Calculated properties

CsCl-type RuSi(110) with 15.6 O atoms/nm², randomly deposited and annealed, sample-averaged (N = 2), 96 Å² surface area per cell | DFT-r2SCAN | mean Ru-O bond length between added atoms and the substrate: 2.15 Å | mean Si-O bond length between added atoms and the substrate: 1.69 Å